Calculated properties

## bond-breaking step CH3OH* → CH2OH* + H* on chlorine-precovered rhodium (111), 6.0 Cl nm⁻², cell cross-section 1.01 nm^2
rev-vdW-DF2 results
remark: this method missed its lab check on clean surfaces' barriers
activation barrier from the adsorbed reactant: 0.82 eV
reverse activation barrier from the separately adsorbed products: 0.64 eV
energy of the transition state less that on the clean surface, both relative to the gas: 0.04 eV

## SiCl2N(CH3)2(ads) → N(CH3)2(ads) + SiCl2(ads) on C54-phase TiSi2(111) with Si termination
optB88-vdW//rev-vdW-DF2 results
remark: the same calculation in rev-vdW-DF2 missed its lab check
activation barrier from the adsorbed reactant: 0.69 eV